Simulation summary

Q: What does r²SCAN+rVV10 give for an M-phase (P21/c) ZrO2 (-101) film with 16 layers of metal ions and vacuum on both sides (bare) (remark: this method missed its lab check)?
A: The (d_1,2 − d_bulk)/d_bulk for cation planes numbered from the surface (mean over both sides of the slab) is -12.3 %, the (d_2,3 − d_bulk)/d_bulk for cation planes numbered from the surface (mean over both sides of the slab) is -6.0 %, the (d_3,4 − d_bulk)/d_bulk for cation planes numbered from the surface (mean over both sides of the slab) is 1.8 %, the (d_4,5 − d_bulk)/d_bulk for cation planes numbered from the surface (mean over both sides of the slab) is -1.7 %, the (d_5,6 − d_bulk)/d_bulk for cation planes numbered from the surface (mean over both sides of the slab) is -0.4 % and the (d_6,7 − d_bulk)/d_bulk for cation planes numbered from the surface (mean over both sides of the slab) is 0.1 %.

Task: estimate the r²SCAN+rVV10 result for an M-phase (P21/c) Hf0.5Zr0.5O2 (110) film with 8 layers of metal ions and vacuum on both sides (Hf and Zr in alternate planes, with 3 × (O replaced by NH) on each face per 38 Å² cell) (remark: not checked against measurements).
Answer: (d_1,2 − d_bulk)/d_bulk for cation planes numbered from the surface (mean over both sides of the slab) -10.1 %, (d_2,3 − d_bulk)/d_bulk for cation planes numbered from the surface (mean over both sides of the slab) 2.0 %, (d_3,4 − d_bulk)/d_bulk for cation planes numbered from the surface (mean over both sides of the slab) -2.4 % and (d_4,5 − d_bulk)/d_bulk for cation planes numbered from the surface (mean over both sides of the slab) 1.5 %

Q: What does r²SCAN+rVV10 give for a free-standing (101) film of 8 cation layers cut from polar orthorhombic (Pca21) HfO2 (polar axis c, with 2 × (F⁻ added on the positive face and O replaced by F on the negative face) per 36 Å² cell) (remark: not checked against measurements; it may have no barrier to the lower form; only metastable)?
A: The percent change in the distance between cation planes 1 and 2 with respect to the bulk (counting from the positively polarized surface) is -15.3 %, the percent change in the distance between cation planes 2 and 3 with respect to the bulk (counting from the positively polarized surface) is 6.4 %, the percent change in the distance between cation planes 3 and 4 with respect to the bulk (counting from the positively polarized surface) is -7.4 %, the percent change in the distance between cation planes 4 and 5 with respect to the bulk (counting from the positively polarized surface) is 3.1 %, the percent change in the distance between cation planes 5 and 6 with respect to the bulk (counting from the positively polarized surface) is -2.9 % and the percent change in the distance between cation planes 6 and 7 with respect to the bulk (counting from the positively polarized surface) is 1.8 %.